First-principles data

[r²SCAN] orthorhombic Be4Al4C2Se3S3 in #25, temperature: 300: lattice thermal conductivity in its best direction at 300 K by the Boltzmann equation in r2SCAN = 63.06 W/(m K), mean lattice thermal conductivity with one isotope of each element at 300 K by the Boltzmann equation in r2SCAN = 59.36 W/(m K), share of the heat-carrying phonons' scattering that is by four-phonon collisions at 300 K by the Boltzmann equation in r2SCAN = 4.4 %, free path beyond which half of the heat is carried at 300 K by the Boltzmann equation in r2SCAN = 116.2 nm, lattice thermal conductivity along a at 300 K by the Boltzmann equation in r2SCAN = 63.06 W/(m K), lattice thermal conductivity along b at 300 K by the Boltzmann equation in r2SCAN = 61.66 W/(m K)
[r²SCAN] triclinic Ti3SnO7 in #2: bulk modulus = 142 GPa
[r²SCAN, on the structure from r²SCANh, of the electrons alone, at long wavelengths] monoclinic CdInGeSb3 in #4: refractive index in r2SCAN = 3.695, birefringence in r2SCAN = 0.097
[HSE] ZnGa2GeN4 in Pmn21, temperature: 300: lattice thermal conductivity along c at 300 K by the Boltzmann equation in HSE06 = 95.58 W/(m K)
[r²SCAN+D4] monoclinic Bi2S3 in #12: density = 6.24 g/cm³, energy above competing phases = 57 meV/atom; vs experiment: Bi2S3 (bismuthinite, Pnma): density 6.643 g/cm³ (native mineral, specific gravity)
[r²SCAN] cubic LiZr3N4 in #221, spin-orbit: if heavy: resistivity at 300 K of a square wire 8 nm wide in r2SCAN, with any correction for spin-orbit coupling = 31.2 μΩ cm
[perturbation theory (r²SCAN)] hexagonal CdTe in #181: electronic permittivity, as AMSET was given it = 9.9
[Boltzmann equation in r²SCAN+U, with Mg's mass set to 58.7] rhombohedral MgNiO2 in #166, temperature: 300, mass of: Mg, mass: 58.7 (remark: without scattering by spins): mean lattice thermal conductivity at 300 K by the Boltzmann equation in r2SCAN+U, with one element's mass changed = 25.64 W/(m K), lattice thermal conductivity in its best direction at 300 K by the Boltzmann equation in r2SCAN+U, with one element's mass changed = 26.48 W/(m K), lattice thermal conductivity in its worst direction at 300 K by the Boltzmann equation in r2SCAN+U, with one element's mass changed = 25.22 W/(m K), ratio of the best direction's lattice thermal conductivity to the worst's at 300 K by the Boltzmann equation in r2SCAN+U, with one element's mass changed = 1.05, mean lattice thermal conductivity with one isotope of each element at 300 K by the Boltzmann equation in r2SCAN+U, with one element's mass changed = 26.73 W/(m K), lattice thermal conductivity along a at 300 K by the Boltzmann equation in r2SCAN+U, with one element's mass changed = 25.22 W/(m K)
[r²SCAN, of the electrons alone, at long wavelengths] monoclinic Li2Sr2Ca2Ge2Te4Se3 in #8: birefringence = 0.730, refractive index = 3.001
[r²SCAN] trigonal ScInGa2S6 in #144: computed band gap = 2.45 eV
[G0W0 with the Bethe-Salpeter equation (from r²SCAN)] triclinic (Se4)(SO3F)2 in #2: computed optical gap by G0W0 and the Bethe-Salpeter equation = 2.01 eV, energy of the lowest direct exciton by G0W0 and the Bethe-Salpeter equation = 2.01 eV, computed binding energy of the exciton that the optical gap counts = 0.80 eV
[DFT-LDA] hexagonal Hf3VB8(10-13) surface in #191: surface energy = 3.62 J/m²